Computed values

When SrGePN₃ [Ama2] is calculated with r2SCAN, the volume is 13.8 A^3/atom.

When SnGe₃Te₄ [R3m] is calculated with r2SCAN+rVV10, the volume is 28.8 A^3/atom.